A defect pair of phosphorus at the silicon position and arsenic at the silicon position in alpha-quartz silica in #154 (charge -1, spin 1/2, about C1 symmetry, nucleus: O with 1 P at 1.45 Å, 2.76 Å from the atom with the most spin) was studied in r²SCAN on HSE06 geometries (remark: this charge is never the stable one), where its ¹⁷O quadrupole coupling constant equals -4.10 MHz and its ∫(ρ↑ − ρ↓) dV over the atom's Voronoi cell equals 0.046 electrons.

As on Hf's site in monoclinic HfO2 in P21/c (charge -2, spin 1/2, about C1 symmetry, nucleus: O with 3 Hf at 2.05 to 2.14 Å, 2.37 Å from the atom with the most spin) was studied in r²SCAN on HSE06 geometries (remark: this charge is never the stable one), where its ¹⁷O quadrupole coupling constant equals 0.70 MHz and its ∫(ρ↑ − ρ↓) dV over the atom's Voronoi cell equals 0.044 electrons.